First-principles data

formula; space group; system; theory; remark; result
H-terminated Si(111) with one H per top-layer Si atom; -; etch step (*Si)SiF3 + HF(g) → *SiH + SiF4(g) (HF breaking the last Si-Si back bond), 1.15 nm² slab cell; r²SCAN+rVV10; -; "zero-point correction to the activation barrier from the adsorbed state -0.12 eV; ZPVE correction to the saddle-point energy relative to isolated reactants -0.06 eV; ZPE contribution to the adsorption energy of the unreacted adsorbed state 0.06 eV; zero-point vibrational energy correction to the overall reaction energy, separated reactants to separated products 0.02 eV"
bare Mo(110) slab; -; "O atom (in CH2O; bonded to C, and to 2 Mo of the surface) of the adsorbed product of the step OMe* → H2C=O* + H* (earlier: OMe is adsorbed alone), at a coverage of 0.89/nm²"; PBEsol ΔSCF on r²SCAN+rVV10 geometries; "not checked against measurements; the product may have lower forms"; core-level O 1s binding-energy shift (relative to O bonded to H and C in gaseous MeOH, after adding the adsorbate-free surface's work function) -2.99 eV
InGaZnO4; P2/m; Sn on Ga's site next to interstitial F, Ga and Zn ordered in rows, charge +1, spin 1/2, about Cs symmetry, nucleus: Ga with 4 O at 1.81 to 1.86 Å, 1.81 Å from the atom with the most spin; HSE; the isotropic part lacks core polarization; "smallest-magnitude principal value of the ⁶⁹Ga hyperfine tensor -73.4 MHz; intermediate-magnitude principal value of the ⁶⁹Ga hyperfine tensor -76.7 MHz; gallium-69 hyperfine parameter along the principal axis of strongest coupling -77.9 MHz"
Si-terminated bare CoSi2(111) surface (outermost trilayer Si-Co-Si); -; "F atom (bonded to Ti; F-Ti 1.76 Å) of intact adsorbed TiF4, at a coverage of 0.91/nm²"; r²SCAN ΔSCF on r²SCAN+rVV10 geometries; not checked against measurements; "F 1s core-level shift (CLS) from F bound to Ti in gas-phase TiF4 after conversion to the vacuum scale by adding the adsorbate-free surface's work function -3.04 eV; initial-state contribution to the F 1s core-level shift relative to F bonded to Ti in gas-phase TiF4, with the work function of the adsorbate-free surface added -0.28 eV; final-state effect on the F 1s core-electron binding energy shift from F bonded to Ti in gaseous TiF4, with energy scales aligned by adding the adsorbate-free surface's work function -2.76 eV"
AlCl3* dissociation to AlCl2* + Cl* over Cu-precovered (21.9 nm⁻²), Al-terminated θ-CuAl2(001); -; slab cell with a surface area of 1.46 nm²; RPBE//rev-vdW-DF2; "the layer has a lower arrangement that the search missed; the barrier may be too high, as the path starts above the reactants' lowest state; the saddle has no imaginary mode on a rigid slab; the surface itself rearranges; counts from the reactant's rearranged layer; the top may be too high, as its layer is in a higher form than the reactant's; the layer is metastable; the saddle is mainly another motion than the bond's breaking"; "transition-state energy relative to the gas-phase reactant -0.05 eV; coverage-induced shift of the transition-state energy from its clean-surface value, both relative to the gas phase 0.82 eV"
bare (001) surface of the monoclinic polymorph of WO3; -; ordered monolayer of the carboxylic acid C9H18O2 (R-COOH → RCOO* + H*, R = octyl, H* on a surface anion), packing density 3.69 molecules/nm², 2 per supercell; r²SCAN+rVV10 on rev-vdW-DF2 geometries; "this kind of calculation missed its lab check; such changes were mostly too negative; protons moved, so the layer isn't quite the equation's product"; surface-dipole contribution to the work function change on coating (vacuum-level step, no band bending) -1.93 eV
hydroxyl-terminated wurtzite ZnO(0001) with bridging OH at a surface density of 5.6 nm⁻²; -; "O atom (in C2H5O3Zn; bonded to C and O) of the adsorbed product of the step O-ZnEt* + O3 → O-Zn(OOOEt)* (earlier: ZnEt2 binds at O-H and loses Et as C2H6), at a coverage of 0.92/nm²"; r²SCAN ΔSCF on r²SCAN+rVV10 geometries; "not checked against measurements; the slab has an unscreened polarization field; the product may have lower forms; less sure, as electrons probably drifted into a level that the hole pulls down"; "O 1s core-level shift with respect to O bound to another O in gaseous O3 -5.38 eV; final-state relaxation contribution to the O 1s chemical shift referenced to O bonded to O in the free O3 molecule -2.27 eV"
BaF2; Fm-3m; (211) surface, fluorite-type structure, 16.4 Å slab, relaxed in the 1×1 cell, cut between atomic planes 1.26 Å apart, with Ba and F outermost on both sides; r²SCAN; may be a surface state; ionization potential (IP) of the highest occupied state 7.46 eV
polar orthorhombic (Pca21) HfO2 with Y on 12.5% of the cation sites and compensating vacancies on 3.12% of the O sites; -; (001) film, biaxial strain ε = 0%, one quasi-random cation arrangement in a Hf28Y4O62 cell; r²SCAN+rVV10; -; "cell volume divided by the number of cation sites 33.87 Å³; average polar anion displacement relative to the fluorite structure 0.243 angstrom; mean of the two in-plane normal stresses (positive in tension) 0.0 GPa"
*CHNH → *CNH + *H on the Co/Si-terminated CoSi(100) facet; -; -; RPBE//rev-vdW-DF2; not checked against measurements; energy change of the surface reaction, each species adsorbed on its own 0.18 eV
cobalt-doped Hf0.5Zr0.5O2, monoclinic P21/c polymorph, 9.38% cation-site substitution, 4.69% of O sites vacant as compensation; -; fully relaxed, single Zr15Hf14Co3O61 SQS; r²SCAN+rVV10; not checked against measurements; "shortest pseudocubic lattice parameter 5.126 angstrom; second-longest pseudocubic lattice parameter 5.140 angstrom; longest pseudocubic lattice constant 5.289 angstrom"
amorphous SiO2 with 4.1×10¹⁴ OH/cm²; -; "reaction Ru(tmm)(CO)3 → Ru(tmm)(CO)2* + CO (Ru(tmm)(CO)3 = tricarbonyl(trimethylenemethane)ruthenium) at a full inhibitor layer of butanoic acid (bound by nPrCOOH + OH* → C4H7O2* + H2O; 3.4 per nm²), less one molecule per cell,, in-plane cell area 1.45 nm²"; HSE06-D3(BJ)//r²SCAN+rVV10; "not checked against measurements; one patch of a glass that a learned potential made; the slab has a lower form"; "ΔE_rxn (separated reactants → adsorbed products) 0.80 eV; net reaction energy with reactants and products at infinite separation 0.94 eV"